Simulation summary

Compound & Symmetry & Case & Functional & Remark & Result \\
\hline
Ir2B3 & P63/mmc & - & optB88-vdW & - & density of states within about 0.4 eV of the Fermi energy 0.238 states/eV per atom \\
K4RhO5 & I4 & neutral O vacancy (site 1 of 2), 30-atom simulation cell, with respect to the elemental phases & HSE06 & doubtful: it includes the strain energy of another functional's geometry & energy of formation 0.2 eV \\
IrCo & I41/amd & (001) surface, 7.4 Å slab & HISS & doubtful & E_vac − E_F 5.0 eV \\
Mg3Cd2ZnSe6 & P3m1 & neutral Cd vacancy (site 2 of 2), 48-atom cell & HSE06 & - & calculated widest band gap in the vicinity of the Fermi level 1.716 eV; calculated HOMO-LUMO gap 0.027 eV; total spin moment per cell 1.954 Bohr magnetons; maximum local spin moment 0.337 Bohr magnetons \\